First-principles data

When a freestanding (110) thin film (t = 0.68 nm) of Ir (Fm-3m, #225) (5 monolayers, 300 K, transport along [1-10]) is calculated with DFT (r2SCAN) (remark: not checked against measurements; magnetic here, unlike the bulk, perhaps spuriously; functionals differ widely on its moments), the ballistic electrical conductance per unit transverse length is 12.9 G₀/nm, the area-specific ballistic conductance G_bal/A is 1.47 ×10¹⁵ S/m², the Sharvin conductance per unit area relative to the bulk value is 0.731, the σ/σ_bulk (same constant τ) is 0.571 and the majority-spin fraction of the ballistic conductance is 52 %.